DFT results

Formula	Space group	Method	Result
intermetallic Y₂PdAu	P2₁/m, #11	r2SCAN meta-GGA	average QTAIM charge of Y 1.69 e; average QTAIM charge of Pd -1.63 e; average QTAIM charge of Au -1.76 e
intermetallic Mg₇Al₃	C2/m, #12	r2SCAN meta-GGA	mean Bader basin volume V_Bader of Mg 9.2 Å3; mean Bader basin volume V_Bader of Al 46.2 Å3